a-SiO₂ with an OH site density of 4.1 sites/nm², reaction O-H* + HfCp(NMe2)3 → O-Hf(C5H5)(NMe2)2* + HNMe2 (HfCp(NMe2)3 = (cyclopentadienyl)tris(dimethylamido)hafnium) at a full inhibitor layer of butyltrihydroxysilane (bound by Si(nBu)(OH)3 + H* → SiC4H11O2* + H2O; 2.8 per nm²), less one molecule per cell,, lateral cell area 1.45 nm², under 10 Pa of gas
functional: transition-state theory on optB88-vdW//r2SCAN+rVV10
remark: not checked against measurements; one patch of a glass that a learned potential made; the slab has a lower form; with estimated vibrations
log10 of the rate constant of the reaction from the adsorbed state in s⁻¹ (250 °C): 12.2